Simulation summary

formula  symmetry  method  shear modulus [GPa]  Young's modulus (Y) [GPa]  ν  density [g cm⁻³]  bulk modulus B [GPa]  universal elastic anisotropy (A$_{U}$)
ordered Sr$_{0.25}$Ca$_{0.75}$Te  Cmmm, orthorhombic  r2SCAN+rVV10  26.1  64.5  0.23  4.49  40.3  0.68